Calculated properties

- a-InGaZnO4 model prepared by cooling at 3 K/ps, O atom (bonded to 2 In, 1 Ga and 1 Zn at 2.01 to 2.26 Å), quenched structure 3, no defects: HSE06 on r²SCAN geometries (remark: such values missed their lab check; a learned potential made the glass) C_Q(¹⁷O) -2.33 MHz